Compound	Space group	Case	Functional	Remark	Result
hexagonal palladium silicide (Pd2Si)	P-62m	Pd-site Li (LiPd), most stable of the symmetry-inequivalent sites, chemical-potential limits from the pure elements or the onset of spontaneous vacancies, other compounds neglected	PBEsol on r²SCAN geometries	not checked against measurements	solution energy (Pd-rich, Li from bulk Li) 0.03 eV; solution energy (Si-rich, Li from bulk Li) -1.12 eV
W2C	P-31m	Fe on W's site	optB86b-vdW on r²SCAN geometries	not checked against measurements	solution energy (against bulk Fe and bulk W) 0.53 eV
hydrogenated silicon-rich silicon nitride (SRN, a-SiN:H, H atomic fraction 13%) represented by Si52N56H16	-	one HF molecule, most stable location in one simulation box, center-to-nearest-atom distance in undisturbed glass: 1.1 Å, shortest contact: H···N 1.57 Å	PBE0-D3(BJ) on r²SCAN+rVV10 geometries	not checked against measurements; the glass is a bond-switching model; for the intact gas, which may also react with the glass	solution energy (from the free gas, negative if bound) -0.54 eV
Ta2N	P-31m	La on Ta's site	PBEsol on r²SCAN geometries	not checked against measurements	solution energy (against bulk La and bulk Ta) 2.99 eV